Computed values

At the SCAN level, antifluorite potassium hexachlororhenate (remark: not the ground state) shows a largest spin moment on one atom of 2.254 μB. Experimentally, it has an ordered moment of 2.6 μB (for Re, 4.2 K).
According to r2SCAN+rVV10, Ge4SSe3 (Pm) (-1% uniaxial strain along [010]) has a lattice constant a of 4.562 Å, a lattice constant b of 3.717 Å, a lattice constant c of 10.88 Å, a density of 5.036 g/cm³, a mean distance to the nearest neighbour of 2.499 Å and a shortest distance from Se to its first shell of neighbours of 2.541 Å.
According to DFT (PBEsol), orthorhombic Hg$_3$SnSe$_3$Te (Amm2) has an energy of formation of -0.18 eV per atom.
According to MGGAC, tetragonal SbSO (I4/mmm) (at 4 GPa) has a density of states within about 0.2 eV of the Fermi level of 0.065 states/eV per atom.
According to AM05, AgInSn (P4mm) (at 4 GPa) has a density of states within about 0.2 eV of the Fermi level of 0.413 states/eV per atom.
According to PET-OMat-S (machine-learned potential), tetragonal intermetallic Ta$_8$Ni$_3$Pt (I4/m) has a bulk modulus of 212 GPa.
At the HSE06+D3(BJ) level, C29H23OP (Cc) (at 2 GPa) (remark: doubtful: the cell isn't fully relaxed) shows a calculated band gap of 4.46 eV.
At the DFT (r2SCAN) level, tetragonal barium aluminum tin oxide BaAl$_2$SnO$_6$ (P4/mmm) shows a volume of 10.7 Å³ per atom.